Simulation summary

According to r²SCAN+rVV10, C28H14I2N4S12 (space group P-1) has a D(E_F) of 0.12 per eV per atom.

At the DFT (r2SCAN) level, Al4 Ir1 Si2 Y1 (space group P4/mmm) shows a D(E_F) of 0.27 per eV per atom.

At the r²SCAN+U level, Ba1 O10 U4 (space group I4/mmm) shows a D(E_F) of 0.20 per eV per atom.

According to DFT (r2SCAN), Ca2 Mg5 Pt3 (space group Cmc2₁) has a D(E_F) of 0.42 per eV per atom.

According to DFT (r2SCAN), Ca4Au5Zn3 (space group Pm) has a D(E_F) of 0.49 per eV per atom.

At the DFT (r2SCAN) level, Sc5MgAg6 (space group Immm) shows a D(E_F) of 0.69 per eV per atom.

According to DFT (r2SCAN), Ca1 Ge2 Ir2 (space group I4/mmm) has a D(E_F) of 0.25 per eV per atom.

At the DFT (r2SCAN) level, C3 Zn1 Zr4 (space group P6₃/mmc) shows a D(E_F) of 0.32 per eV per atom.

According to r²SCAN+rVV10, Nb4 Se8 Sn1 (space group C2/m) has a D(E_F) of 0.48 per eV per atom.

According to DFT (r2SCAN), In1 Pt1 Sb1 (space group P4/nmm) has a D(E_F) of 0.45 per eV per atom.

According to DFT (r2SCAN), Sc5Mg2NiPd2 (space group P4/mbm) has a D(E_F) of 0.73 per eV per atom.

At the DFT (r2SCAN) level, Cu1 Pd6 Si1 Sr2 (space group C2/m) shows a D(E_F) of 0.33 per eV per atom.